r2SCAN+rVV10 gives Si(111)-(2×2) with adatoms and rest atoms and 2.0 HBr nm⁻² adsorbed on the initially clean surface (periodic surface cell, 1.53 nm² in area) (remark: a rebuilt layer, which a real surface needn't reach; this method missed its lab check on level shifts) a surface-modification-induced change in vacuum level relative to the electrostatic potential at the slab center of 0.21 eV. r2SCAN molecular dynamics predicts that the recoil ejection of AlBr2 from the surface of pristine Al(110) after an uptake of 8.9 Br atoms nm⁻² (0.90 nm² cell, 0 K, one simulation of a 2.983 eV kick along the outward normal to the whole AlBr2 unit, which is anchored by 2 Al-Br bonds and whose Al sits 1.16 Å below the top atom) has a ΔPE at 31.23 fs of 0.51 eV, a ΔPE at 66.3 fs of 1.11 eV and a ΔPE at 128.63 fs of 1.79 eV. rev-vdW-DF2 gives Zr(C2H5)CpCl2 adsorbed on Al-terminated D023-ZrAl3(110) (remark: a bond is so stretched that an adsorbate may be little more than its pieces) a minimum bond length from adsorbed-species zirconium to surface aluminum of 3.02 angstrom, a shortest adsorbate-surface Zr-Zr bond length of 3.28 angstrom, a minimum bond length from adsorbed-species carbon to surface aluminum of 2.06 angstrom, a minimum bond length from adsorbed-species chlorine to surface aluminum of 2.34 angstrom, a longest carbon-carbon bond length in the adsorbate of 1.53 angstrom and a longest intra-adsorbate Zr-C bond length of 2.60 angstrom. harmonic transition-state theory on RPBE//rev-vdW-DF2 gives the reaction Rh(C2H4)2(Cp)* + H* → Rh(C2H4)2* + CpH* on Rh(111) precovered with 12.7 H per nm² (1.57 nm² cell) (remark: the barrier may be too high, as the path starts above the reactants' lowest state; only an estimate, as no saddle converged; may be too fast, as any rise to the separated fragments isn't counted) a log₁₀(k1/s⁻¹), forward step, per site with θ = 1 for each adsorbed reactant, T = 200 °C of -8.2, a log₁₀(k1/s⁻¹), forward step, per site with θ = 1 for each adsorbed reactant, T = 300 °C of -4.4 and a log₁₀(k1/s⁻¹), forward step, per site with θ = 1 for each adsorbed reactant, T = 400 °C of -1.8.